{"formula": "chalcopyrite GaAlAs2", "xc": "r2SCAN", "percent a-axis strain at 1% volumetric strain": 0.34, "percent expansion of the c axis for 1% volume expansion": 0.33}
{"formula": "tetragonal AlV2O4", "sg": "No. 141", "xc": "r2SCAN+U", "remark": "In frozen waves, with the same functional and other k-points, the mode nearest to the one at 254i cm⁻¹ lies at 235i, so that frequency is doubtful; In frozen waves, with the same functional and other k-points, the mode nearest to the one at 187i cm⁻¹ lies at 158i, so that frequency is doubtful", "percent a-axis strain at 1% volumetric strain": 0.33, "percent expansion of the c axis for 1% volume expansion": 0.35}
{"formula": "SrV6O11", "sg": "Cmcm", "xc": "r2SCAN+U", "remark": "In frozen waves, with the same functional and other k-points, the mode nearest to the one at 644i cm⁻¹ lies at 509i, so that frequency is doubtful; In frozen waves, with the same functional and other k-points, the mode nearest to the one at 613i cm⁻¹ lies at 509i, so that frequency is doubtful; In frozen waves, with the same functional and other k-points, the mode nearest to the one at 311i cm⁻¹ lies at 245i, so that frequency is doubtful; In frozen waves, with the same functional and other k-points, the mode nearest to the one at 309i cm⁻¹ lies at 245i, so that frequency is doubtful", "percent a-axis strain at 1% volumetric strain": 0.27, "percent change in lattice parameter b per 1% change in volume": 0.33, "percent expansion of the c axis for 1% volume expansion": 0.40}
{"formula": "tetragonal Pt2CdZn", "sg": "No. 123", "xc": "r2SCAN", "percent a-axis strain at 1% volumetric strain": 0.33, "percent expansion of the c axis for 1% volume expansion": 0.33}